DFT results

## SnO2 (P42/mnm) with Ge on 6.25% of the Sn sites (1.7×10²¹ cm⁻³), periodic array of neutral dopants, at the undoped r2SCAN lattice, no spin-orbit coupling
r²SCAN results
remark: not checked against measurements
CB group velocity divided by that of the pristine host, corrected for supercell folding and taken at the level one electron per impurity atom would reach: 1
unfolded CB spectral weight at E_F assuming 1 e⁻ per dopant: 98 %
Ge-derived fraction of the conduction band (CB) at the nominal Fermi level for one electron per impurity: 3.9 %
projection of the pristine host conduction band onto the atom the dopant replaces, at the Fermi energy assuming one electron per dopant: 3.2 %

## crystalline InGaZnO4 (R3m) containing 7.7×10²⁰ cm⁻³ of substitutional Zr on 6.25% of the Ga positions, crystal with Ga and Zn in separate layers, periodic array of neutral dopants, at the undoped r2SCAN lattice, no spin-orbit coupling
TASK on r2SCAN geometries results
remark: not checked against measurements
band velocity at the Fermi surface normalized to the undoped band's (corrected for the dopant array's band folding): 0.99
spectral weight retained by the unfolded band at E_F: 98 %
fraction of the band's weight on zirconium at the Fermi surface: 0.4 %
projection of the pristine host band onto the atom the dopant replaces, at the Fermi surface: 1.1 %

## Ta-doped 2H-MoSe2 (P63/mmc, 12.5% of Mo sites substituted, 2.0×10²¹ cm⁻³), bulk layered crystal, periodic array of neutral dopants, at the undoped r2SCAN+rVV10 lattice, no spin-orbit coupling
TASK on r2SCAN+rVV10 geometries results
remark: not checked against measurements
band velocity at the Fermi surface normalized to the undoped band's (corrected for the dopant array's band folding): 1.03
spectral weight retained by the unfolded band at E_F: 83 %
fraction of the band's weight on tantalum at the Fermi surface: 6.7 %
projection of the pristine host band onto the atom the dopant replaces, at the Fermi surface: 9.5 %

## H-substituted In2O3 (Ia-3, 4.17% of the O sublattice, dopant concentration 1.9×10²¹ cm⁻³), periodic array of neutral dopants, at the undoped r2SCAN lattice, no spin-orbit coupling
HSE06 on r2SCAN geometries results
remark: not checked against measurements
band velocity at the Fermi surface normalized to the undoped band's (corrected for the dopant array's band folding): 0.86
spectral weight retained by the unfolded band at E_F: 82 %
fraction of the band's weight on hydrogen at the Fermi surface: 1.0 %
projection of the pristine host band onto the atom the dopant replaces, at the Fermi surface: 2.0 %

## As-site-doped GaAs (F-43m) with 6.9×10²⁰ Bi atoms per cm³ (3.12% of that sublattice), periodic array of neutral dopants, at the undoped r2SCAN lattice, no spin-orbit coupling
HSE06 on r2SCAN geometries results
remark: not checked against measurements
CB group velocity divided by that of the pristine host, corrected for supercell folding and taken at the level one electron per impurity atom would reach: 1.01
unfolded CB spectral weight at E_F assuming 1 e⁻ per dopant: 97 %
Bi-derived fraction of the conduction band (CB) at the nominal Fermi level for one electron per impurity: 0.8 %
projection of the pristine host conduction band onto the atom the dopant replaces, at the Fermi energy assuming one electron per dopant: 1.3 %

## InAs (F-43m) with Te on 3.7% of the As sites (6.6×10²⁰ cm⁻³), periodic array of neutral dopants, at the undoped r2SCAN+rVV10 lattice, no spin-orbit coupling
r²SCAN results
remark: not checked against measurements
band velocity at the Fermi surface normalized to the undoped band's (corrected for the dopant array's band folding): 1
spectral weight retained by the unfolded band at E_F: 99 %
fraction of the band's weight on tellurium at the Fermi surface: 1.7 %
projection of the pristine host band onto the atom the dopant replaces, at the Fermi surface: 1.4 %

## W-substituted In2O3 (Ia-3, 6.25% of the In sublattice, dopant concentration 1.9×10²¹ cm⁻³), periodic array of neutral dopants, site beside 6 O, at the undoped r2SCAN lattice, site symmetry 2, no spin-orbit coupling
TASK on r2SCAN geometries results
remark: not checked against measurements; another form is close in energy, and other methods may prefer it; the mass is rough, as the band is strongly mixed
band velocity at the Fermi surface normalized to the undoped band's (corrected for the dopant array's band folding): 0.85

## 2H-WS2 (P63/mmc) substitutionally doped with arsenic to 7.7×10²⁰ cm⁻³ (2.08% of the sulfur sites), bulk layered crystal, periodic array of neutral dopants, at the undoped r2SCAN+rVV10 lattice, no spin-orbit coupling
r2SCAN on r2SCAN+rVV10 geometries results
remark: not checked against measurements
band velocity at the Fermi surface normalized to the undoped band's (corrected for the dopant array's band folding): 0.97
spectral weight retained by the unfolded band at E_F: 91 %
fraction of the band's weight on arsenic at the Fermi surface: 3.5 %
projection of the pristine host band onto the atom the dopant replaces, at the Fermi surface: 0.7 %

## rhombohedral InGaZnO4 (R3m) with Al substituting for 25% of the In (3.1×10²¹ dopants per cm³), crystal with Ga and Zn in separate layers, periodic array of neutral dopants, at the undoped r2SCAN lattice, no spin-orbit coupling
r²SCAN results
remark: not checked against measurements
CB group velocity divided by that of the pristine host, corrected for supercell folding and taken at the level one electron per impurity atom would reach: 0.96
unfolded CB spectral weight at E_F assuming 1 e⁻ per dopant: 95 %
Al-derived fraction of the conduction band (CB) at the nominal Fermi level for one electron per impurity: 1.2 %
projection of the pristine host conduction band onto the atom the dopant replaces, at the Fermi energy assuming one electron per dopant: 6.0 %

## Si (Fd-3m) substitutionally doped with 1.5×10²¹ cm⁻³ Ge (3.12 at.%), periodic array of neutral dopants, at the undoped r2SCAN lattice, no spin-orbit coupling
r²SCAN results
remark: not checked against measurements
CB group velocity divided by that of the pristine host, corrected for supercell folding and taken at the level one electron per impurity atom would reach: 1
unfolded CB spectral weight at E_F assuming 1 e⁻ per dopant: 99 %
Ge-derived fraction of the conduction band (CB) at the nominal Fermi level for one electron per impurity: 3.8 %
projection of the pristine host conduction band onto the atom the dopant replaces, at the Fermi energy assuming one electron per dopant: 3.1 %

## rhombohedral InGaZnO4 (R3m) with Sn substituting for 25% of the In (3.1×10²¹ dopants per cm³), crystal with Ga and Zn in separate layers, periodic array of neutral dopants, at the undoped r2SCAN lattice, no spin-orbit coupling
r²SCAN results
remark: not checked against measurements
band velocity at the Fermi surface normalized to the undoped band's (corrected for the dopant array's band folding): 1
spectral weight retained by the unfolded band at E_F: 94 %
fraction of the band's weight on tin at the Fermi surface: 9.2 %
projection of the pristine host band onto the atom the dopant replaces, at the Fermi surface: 6.0 %

## monoclinic Ga2O3 (β phase, C2/m) with a substitutional Sn density of 6.3×10²⁰/cm³ (1.67% of the Ga lattice sites), periodic array of neutral dopants, site beside 6 O, at the undoped r2SCAN lattice, site symmetry m, no spin-orbit coupling
LAK on r2SCAN geometries results
remark: not checked against measurements
band velocity at the Fermi surface normalized to the undoped band's (corrected for the dopant array's band folding): 1
spectral weight retained by the unfolded band at E_F: 98 %
fraction of the band's weight on tin at the Fermi surface: 3.0 %
projection of the pristine host band onto the atom the dopant replaces, at the Fermi surface: 0.9 %

## heavily tin-doped Si3Ge (P-4m2) with 12.5% germanium-site substitution (1.5×10²¹ cm⁻³), ordered alloy, periodic array of neutral dopants, at the undoped r2SCAN lattice, no spin-orbit coupling
r²SCAN results
remark: not checked against measurements
CB group velocity divided by that of the pristine host, corrected for supercell folding and taken at the level one electron per impurity atom would reach: 1
unfolded CB spectral weight at E_F assuming 1 e⁻ per dopant: 98 %
Sn-derived fraction of the conduction band (CB) at the nominal Fermi level for one electron per impurity: 4.7 %
projection of the pristine host conduction band onto the atom the dopant replaces, at the Fermi energy assuming one electron per dopant: 4.4 %

## Y-substituted In2O3 (Ia-3, 6.25% of the In sublattice, dopant concentration 1.9×10²¹ cm⁻³), periodic array of neutral dopants, site beside 6 O, at the undoped r2SCAN lattice, site symmetry 2, no spin-orbit coupling
LAK on r2SCAN geometries results
remark: not checked against measurements; another form is close in energy, and other methods may prefer it
CB group velocity divided by that of the pristine host, corrected for supercell folding and taken at the level one electron per impurity atom would reach: 0.99
unfolded CB spectral weight at E_F assuming 1 e⁻ per dopant: 95 %
Y-derived fraction of the conduction band (CB) at the nominal Fermi level for one electron per impurity: 1.4 %
projection of the pristine host conduction band onto the atom the dopant replaces, at the Fermi energy assuming one electron per dopant: 3.4 %

## In-site-doped InAs (F-43m) with 6.6×10²⁰ Cd atoms per cm³ (3.7% of that sublattice), periodic array of neutral dopants, at the undoped r2SCAN+rVV10 lattice, no spin-orbit coupling
LAK on r2SCAN geometries results
remark: not checked against measurements
band velocity at the Fermi surface normalized to the undoped band's (corrected for the dopant array's band folding): 0.98
spectral weight retained by the unfolded band at E_F: 93 %
fraction of the band's weight on cadmium at the Fermi surface: 3.3 %
projection of the pristine host band onto the atom the dopant replaces, at the Fermi surface: 1.0 %

## Ge (Fd-3m) with C on 1.56% of the Ge sites (6.8×10²⁰ cm⁻³), periodic array of neutral dopants, at the undoped r2SCAN lattice, no spin-orbit coupling, conduction band edge taken at L
TASK on r2SCAN geometries results
remark: not checked against measurements
CB group velocity divided by that of the pristine host, corrected for supercell folding and taken at the level one electron per impurity atom would reach: 0.87
unfolded CB spectral weight at E_F assuming 1 e⁻ per dopant: 77 %
C-derived fraction of the conduction band (CB) at the nominal Fermi level for one electron per impurity: 5.3 %
projection of the pristine host conduction band onto the atom the dopant replaces, at the Fermi energy assuming one electron per dopant: 1.6 %